Task: estimate the optB88-vdW//rev-vdW-DF2 result for Ni(tmeda)Cl₂* + AlI₂* → Ni(tmeda)Cl* + AlClI₂* over Al-terminated Ni₂Al₃(10-11) (tmeda: tetramethylethylenediamine) (remark: this method puts whole depositions too far uphill).
Answer: surface reaction energy ΔE, each adsorbate in its own cell -0.68 eV

Q: What does RPBE//rev-vdW-DF2 give for the elementary step N₂O* → NO* + N* on CH₂CHCH₂-covered Ir(111) with 2.9 preadsorbed CH₂CHCH₂ per nm² (supercell area of 1.03 nm²) (remark: not checked against measurements)?
A: The surface reaction energy ΔE, each adsorbate in its own cell is -1.05 eV.

Task: estimate the rev-vdW-DF2 result for the reaction Ta(CH3)2(NH2)Cl2* + H* → Ta(CH3)(NH2)Cl2* + CH4* on N-terminated ε-TaN(10-11) (remark: this method puts whole depositions too far uphill; a bond is so stretched that an adsorbate may be little more than its pieces).
Answer: surface reaction energy ΔE, each adsorbate in its own cell 0.04 eV

Task: estimate the rev-vdW-DF2 result for scission of surface-bound CHCN into surface-bound CH and CN on the Al/Ru termination of RuAl(110) (remark: not checked against measurements).
Answer: surface reaction energy ΔE, each adsorbate in its own cell -0.84 eV

Q: What does optB88-vdW//rev-vdW-DF2 give for the elementary step cyclo[CH(SiCl)CHCHCHCH]* → cyclo[CH(Si)CHCHCHCH]* + Cl* on NiSi(010) with mixed Ni/Si termination (lattice setting b < a < c) (remark: not checked against measurements)?
A: The surface reaction energy ΔE, each adsorbate in its own cell is 0.11 eV.

Q: What does rev-vdW-DF2//r2SCAN+rVV10 give for the etch step (*P)2(*PH)InCl → the surface without it + InCl(g) (InCl leaving; once the site has reacted with 1 HCl) on bare InP(110) (1.47 nm² cell) (remark: not checked against measurements)?
A: The E_rxn to the isolated products is 2.20 eV.

Q: What does rev-vdW-DF2 give for the dissociation of adsorbed CH₃CH₂I into adsorbed C₂H₅ and I on the Rh(111) surface precovered with 1.9 MeCp ligands per nm² (supercell area of 1.57 nm²) (remark: not checked against measurements)?
A: The surface reaction energy ΔE, each adsorbate in its own cell is -1.29 eV.

Q: What does rev-vdW-DF2 give for the reaction Al(Me-amd)(CH3)2* → Al(CH3)2* + Me-amd* on Al/Cu-terminated θ-CuAl2(101) (Me-amd: N,N'-dimethylacetamidinate) (remark: this method puts whole depositions too far uphill)?
A: The surface reaction energy ΔE, each adsorbate in its own cell is 0.19 eV.

Q: What does r2SCAN+rVV10 give for the reaction Si-O + HCl → Si-Cl + H-O of one molecule with one Si-O bond in amorphous Si₄₀O₇₀ (SiOₓ, x = 1.75) (one selected typical bond of 1.62 Å, first shell of 3 O and 1 Si around the attacked Si and 2 Si around the departing O, whose bond angle is 156°) (remark: this method missed its lab check on reaction energies; the glass is a bond-switching model)?
A: The ΔE_rxn (vs. free molecule + empty glass, negative = favourable) is 0.98 eV.

Task: estimate the optB88-vdW//rev-vdW-DF2 result for the SiH₃Cl* → SiH₂Cl* + H* step on Si-terminated Mo₃Si(110) at a PF₃ precoverage of 3.7 nm⁻² (supercell area of 1.35 nm²) (remark: not checked against measurements; the layer rearranges into a higher form than its reference, and a lower one may exist).
Answer: surface reaction energy ΔE, each adsorbate in its own cell -0.08 eV

Task: estimate the RPBE//rev-vdW-DF2 result for Al(CH₃)₃* + MoF₆* → Al(CH₃)₃F* + MoF₅* on Mo(111) (remark: this method puts whole depositions too far uphill).
Answer: surface reaction energy ΔE, each adsorbate in its own cell -0.71 eV

Q: What does r2SCAN on r2SCAN+rVV10 geometries give for the reaction P-O + HBr → P-Br + H-O of one molecule with one P-O bond in borophosphosilicate glass with a 3:2:14 molar ratio of boron to phosphorus to silicon (model composition Si₂₈B₆P₄O₇₅) (search over bonds of this kind, lowest result) (remark: the same calculation in r2SCAN+rVV10 missed its lab check on reaction energies; the glass is a bond-switching model)?
A: The ΔE_rxn (vs. free molecule + empty glass, negative = favourable) is 0.23 eV.

Task: estimate the rev-vdW-DF2//r2SCAN+rVV10 result for the etch step (*N)2(*NH)Si(NH2) + HCl(g) → (*N)2(*NH)SiCl + NH3(g) (HCl replacing NH2) on Si₃N₄ (amorphous, surface NH₂: 4.3 nm⁻², surface NH: 4.3 nm⁻²) (surface Si with pre-reaction bonds to N of 1.71, 1.71, 1.81 and 1.85 Å, of which the 1.71 Å one breaks, lateral cell area 1.16 nm²) (remark: not checked against measurements; its edge-sharing tetrahedra may be unusually reactive; one patch of a glass that a learned potential made; one site of one small amorphous model; the surface is metastable, as it has a lower form).
Answer: ΔE_rxn with reactants and products at infinite separation -0.30 eV, ΔE (separated reactants → adsorbed products) -0.81 eV and desorption energy of the gas-phase product 0.51 eV

Q: What does rev-vdW-DF2//r2SCAN+rVV10 give for the reaction O-H* + Zr(NMe2)4 → O-Zr(NMe2)3* + HNMe2 (first ligand exchange) on amorphous SiO₂ with a surface OH density of 4.1 nm⁻² (cell area 1.45 nm²) (remark: not checked against measurements; one patch of a glass that a learned potential made; other bonds change too)?
A: The reaction energy with reactants and products at infinite separation is -1.51 eV, the energy of the adsorbed products relative to the separated reactants, prior to desorption is -2.28 eV and the desorption energy E_des of the gaseous product is 0.77 eV.

Q: What does rev-vdW-DF2 give for the Al(CH₃)₂I–Cl bond-breaking step Al(CH₃)₂ClI* → Al(CH₃)₂I* + Cl* on Al-terminated D023-ZrAl₃(110) (remark: this method puts whole depositions too far uphill)?
A: The surface reaction energy ΔE, each adsorbate in its own cell is -0.33 eV.

Task: estimate the RPBE//rev-vdW-DF2 result for Zn(C₂H₅)₂F* dissociation to Zn(C₂H₅)₂* + F* at the (110) surface of tungsten (remark: this method puts whole depositions too far uphill; an adsorbate has partly split).
Answer: surface reaction energy ΔE, each adsorbate in its own cell -0.19 eV

Task: estimate the RPBE//r2SCAN+rVV10 result for the reaction C(CH3)3* → H* + CH2C(CH3)2(g) (β-hydride elimination; the group's β H atom goes to a surface As atom that is two bonds from its site) at the two atoms of one dimer (As-C(CH3)3 and bare As) on otherwise clean AlAs(001)-c(4×4)β (central dimer of the block, 1.28 nm² surface cell) (remark: not checked against measurements).
Answer: reaction energy ΔEr to the isolated products 0.31 eV, energy of reaction to the adsorbed products (desorption not included) 0.49 eV and E_des of the gaseous product -0.17 eV

Q: What does rev-vdW-DF2 give for SiH₄(a) → SiH₃(a) + H(a) on Si-terminated NiSi₂(111) predosed to a coverage of 15.6 Ni atoms/nm² (supercell area of 1.15 nm²) (remark: not checked against measurements)?
A: The surface reaction energy ΔE, each adsorbate in its own cell is -0.16 eV.

Task: estimate the r2SCAN+rVV10 result for the etch step (*Ge)GeBr3 + F(g) → *Ge• + GeBr3F(g) (F• breaking the last Ge-Ge back bond; once the site has reacted with 2 Br2) on Ge(100)-(2×1) slab fully Br-capped at the dimers, one Br per dimer atom (1.28 nm² supercell) (remark: not checked against measurements; includes the strain of a crowded layer; other bonds change too).
Answer: ΔE (separated reactants → separated products) -5.24 eV, ΔE_rxn (separated reactants → adsorbed products, before desorption) -5.65 eV and desorption energy (E_des) of the gas-phase product 0.41 eV

Task: estimate the RPBE//rev-vdW-DF2 result for CH₂CCHCCH_ads → CH₂CCHCC_ads + H_ads on aluminum-terminated NiAl(100) (remark: not checked against measurements).
Answer: surface reaction energy ΔE, each adsorbate in its own cell 0.55 eV

Q: What does rev-vdW-DF2//r2SCAN+rVV10 give for the etch step (*Si)2(*SiF)SiF + Cl2(g) → (*Si)2SiClF + *SiClF (Cl2 breaking the Si-Si dimer bond) on F-Si(100) surface (2×1, 1 F on each dimer atom) (cell area 1.18 nm²) (remark: not checked against measurements; the molecule's second half may instead land elsewhere or escape)?
A: The E_rxn (product minus isolated reactants) is -3.41 eV.

Q: What does rev-vdW-DF2 give for the reaction CoCl2* + Si* → CoCl* + SiCl* on Co/Si-terminated CoSi2(110) (remark: this method puts whole depositions too far uphill)?
A: The surface reaction energy ΔE, each adsorbate in its own cell is -1.29 eV.

Q: What does r2SCAN+rVV10 give for the reaction In-O + NH3 → In-NH2 + H-O of one molecule with one In-O bond in a-InGaZnO₄ (at one 2.12 Å bond chosen for a low-lying TS, where the attacked In has 6 O neighbors and the leaving O has 1 Zn and 2 In, at 116° and 138° to the bond) (remark: this method missed its lab check on reaction energies; a learned potential made the glass; other bonds change too; the search is unsure in glasses with a metal)?
A: The ΔE_rxn (vs. free molecule + empty glass, negative = favourable) is 0.37 eV.

Q: What does optB88-vdW//rev-vdW-DF2 give for the surface reaction HfHCl₂_ads → HfCl₂_ads + H_ads on HfN(100), Hf/N termination (remark: this method puts whole depositions too far uphill)?
A: The surface reaction energy ΔE, each adsorbate in its own cell is 0.30 eV.

Task: estimate the RPBE//rev-vdW-DF2 result for the step Al(CH₃)₃Cl* + Cu* -> Al(CH₃)₂Cl* + Cu(CH₃)* over Al/Cu-terminated η2-CuAl(001), axes b < c < a (remark: this method puts whole depositions too far uphill).
Answer: surface reaction energy ΔE, each adsorbate in its own cell -0.66 eV

Task: estimate the HSE06-D3(BJ)//r2SCAN+rVV10 result for the etch step (*F)(*PF)GaF2 → the surface without it + GaF3(g) (GaF3 leaving; once the site has reacted with 3 F2) on clean GaP(110) (1.25 nm² supercell) (remark: not checked against measurements; it's only for a move to another site).
Answer: ΔE_rxn before desorption of the products -0.04 eV

Q: What does r2SCAN+rVV10 give for the reaction Cl* + H* → HCl(g) (recombinative desorption) at two top atoms that face each other across a trough (Ga-Cl and N-H) on otherwise clean GaN(10-10) surface (1.32 nm² supercell) (remark: not checked against measurements)?
A: The reaction energy ΔEr to the isolated products is 2.87 eV.

Task: estimate the rev-vdW-DF2//r2SCAN+rVV10 result for the reaction H* + H* → H2(g) (recombinative desorption) at two neighbouring rebonded atoms at a step's foot (Si-H and Ge-H) on otherwise chlorine-covered silicon (001)-(2×1) surface with SB steps in the rebonded configuration (4.73 nm² supercell) (remark: not checked against measurements).
Answer: reaction energy ΔEr to the isolated products 1.89 eV, energy of reaction to the adsorbed products (desorption not included) 1.79 eV and E_des of the gaseous product 0.10 eV

Task: estimate the PBE0-D3(BJ) on r2SCAN+rVV10 geometries result for the reaction Ge-Se + HCl → Ge-Cl + H-Se of one molecule with one Ge-Se bond in a-GeSe₂ (attack on Ge bonded to 4 Se, cleaving one 2.4 Å bond to Se that bridges 2 Ge at 79°, site chosen for low product energy) (remark: the same calculation in r2SCAN+rVV10 missed its lab check on reaction energies; a learned potential made the glass).
Answer: ΔE_rxn (vs. free molecule + empty glass, negative = favourable) -0.29 eV

Task: estimate the rev-vdW-DF2 result for AlCl₃* dissociation to AlCl₂* + Cl* at the (111) surface of nickel (remark: this method puts whole depositions too far uphill).
Answer: surface reaction energy ΔE, each adsorbate in its own cell -0.24 eV

Q: What does optB88-vdW//rev-vdW-DF2 give for the reaction Si3H8* → SiH3SiH2SiH2* + H* on Ni-terminated δ-Ni2Si(100) (axes b < a < c) precovered with 5.7 CO per nm² (1.05 nm² cell) (remark: not checked against measurements; the layer rearranges into a higher form than its reference, and a lower one may exist; it may split as it lands)?
A: The surface reaction energy ΔE, each adsorbate in its own cell is -0.32 eV.

Q: What does optB88-vdW//rev-vdW-DF2 give for scission of surface-bound SiH₂N(CH₃)₂ into surface-bound N(CH₃)₂ and SiH₂ on the Si/Ti termination of Ti₅Si₃(0001) (remark: not checked against measurements; the program warned about an electronic state)?
A: The surface reaction energy ΔE, each adsorbate in its own cell is 0.14 eV.